At the r2SCAN with HSE06 band edges level, crystalline Zr3AlN4 on amorphous HfO2 (remark: a learned potential made the glass; doubtful) shows a barrier height ΦBp of 2.949 eV. At the r2SCAN+rVV10 level, P63/mmc Cr2AlC(0001) on P-3m1 Sb2Te(0001) shows a separation work of 2.61 J/m^2, a closest atomic contact across the interface of 2.53 Å and a V_CPD of 0.38 eV.